According to HSE06 on r²SCAN+rVV10 geometries, an M-phase (P21/c) ZrO<sub>2</sub> (100) film with 6 layers of metal ions and vacuum on both sides (bare) (remark: not checked against measurements; the k-mesh can miss a band edge) has an electron affinity (from the bulk band edge, mean of both faces) of 3.30 eV.